DFT results

DFT (r2SCAN) predicts that Y2PtAg (space group Fm-3m, cubic) has a D(EF) with spin-orbit interaction of 0.64 per eV per atom.

DFT (r2SCAN) predicts that BaAuAlGe2 (space group I4mm, tetragonal) has a D(EF) with spin-orbit interaction of 0.31 per eV per atom.

DFT (r2SCAN) predicts that Ba2Pd6PtGe (space group C2/m) has a D(EF) with spin-orbit interaction of 0.30 per eV per atom.

DFT (r2SCAN) predicts that RhIr5Ga6 (space group Cmmm, orthorhombic) has a D(EF) with spin-orbit interaction of 0.31 per eV per atom.

DFT (r2SCAN) predicts that Sc3HfNi4 (space group I4/mmm) has a D(EF) with spin-orbit interaction of 0.70 per eV per atom and a cohesive energy including spin-orbit coupling of 5.00 eV per atom.

DFT (r2SCAN) gives Fe2NiAu (space group P4mm, tetragonal) a D(EF) with spin-orbit interaction of 0.56 per eV per atom.

r2SCAN+rVV10 gives CsNpS3 (space group Pm-3m, cubic) a D(EF) with spin-orbit interaction of 0.37 per eV per atom.

DFT (r2SCAN) predicts that Nb4Ir5Ga (space group Pmmm, orthorhombic) has a D(EF) with spin-orbit interaction of 0.69 per eV per atom.